First-principles data

Within optB86b-vdW, a parallel bilayer of H-WTe2 on SnS2 in AbC CaC stacking (sites lettered from the bottom, anions in capitals, strained to a common lattice) (remark: not checked against measurements; rough, as the gap is nearly or fully closed; sensitive to the choice of valence shells) is found to have an energy relative to AbC AbA stacking of 82.17 meV per unit cell and a distance from the top atomic plane of the lower layer to the bottom atomic plane of the upper layer of 3.878 Å.
a parallel bilayer of H-WTe2 on PtS2 in AbC BcB stacking (registry given bottom first, anions in caps, strained to a shared lattice constant a) was studied in DFT (LDA) (remark: not checked against measurements), where its energy relative to AbC AbA stacking equals -19.45 meV per unit cell, its distance from the top atomic plane of the lower layer to the bottom atomic plane of the upper layer equals 3.028 Å, its potential step ΔV (upper minus lower vacuum) equals 386.3 mV, its interlayer shear phonon frequency with the layers treated as rigid equals 18.3 cm-1 and its rigid-layer breathing mode frequency equals 29.8 cm-1.